Simulation summary

OH-terminated 4H-SiC(0001) (one OH per surface Si atom), reaction O-H* + MoOCl4 → O-MoOCl3* + HCl, 0.98 nm² slab cell, gas phase at 10 Pa by transition-state theory on rev-vdW-DF2//r²SCAN+rVV10 (remark: this method missed its lab check on sticking probabilities; a higher saddle may lie on the way; an electron probably moves on adsorption; on the hexagonally stacked one of this polytype's two terraces) => Arrhenius activation energy of the reaction from the adsorbed state (250 °C) 1.05 eV, log10 of the rate constant of the reaction from the adsorbed state in s⁻¹ (250 °C) 1.0
amorphous In-Ga-Zn oxide (In:Ga:Zn = 2:1:3), O atom (bonded to 1 In and 3 Zn at 1.92 to 2.18 Å), defect-free, quenched sample 2 by LAK on r²SCAN geometries (remark: such values missed their lab check; a learned potential made the glass; the sign means little, as η is near 1) => quadrupole coupling C_Q of ¹⁷O -2.79 MHz
carbon [#227], O_C, charge +1, spin 1/2, about C3v symmetry, nucleus: C with 4 C at 1.53 to 1.54 Å, 3.71 Å from the atom with the most spin, mean of 3 alike by r²SCAN on HSE06 geometries => net spin on the atom (in its Voronoi cell) 0.011 electrons
amorphous oxide with a metal composition of In:Ga:Zn = 3:1:2, Ga atom (bonded to 4 O; 3.10 Å from the defect) at interstitial H (charge -1; as H on metal; nearest metals In at 1.8 Å, In at 2.1 Å, Zn at 2.6 Å, Ga at 3.1 Å and In at 3.2 Å) by LAK on r²SCAN geometries (remark: such values missed their lab check; a learned potential made the glass; usually not the lowest form at this charge) => quadrupole coupling C_Q of ⁷¹Ga 11.7 MHz